DFT results

At the DFT (PBEsol) level, Mg3Cu2Zn (Cmmm) shows a compression modulus of 70 GPa.
According to PET-OMAD-S (machine-learned potential), NaCl-type SnSb has a compression modulus of 55 GPa.
According to r2SCAN meta-GGA, SrScCuTe3 (Cmcm) has a compression modulus of 44 GPa.
According to DFT (PBEsol), Co2Si3Ge (Pn-3m) has a compression modulus of 183 GPa.
According to HSE06 hybrid DFT, Zr3TaC2N2 (R-3m) has a compression modulus of 281 GPa.
At the DFT (PBEsol) level, Tl3BiTe4 (I4/mmm) shows a compression modulus of 40 GPa.
At the DFT (PBEsol) level, Ta3Mo5 (Cmmm) shows a compression modulus of 255 GPa.
According to DFT (PBEsol), In4B2As3Sb3 (P3m1) has a compression modulus of 54 GPa.